First-principles data

Crystal	Case	Method	Net spin moment of the cell [μB]	Largest spin moment on one atom [μB]
PbMn2Br6	I dopant on a Br site (next to 3 Mn) in a sheet, substitution level 1/18	BEEF-vdW	30	4.465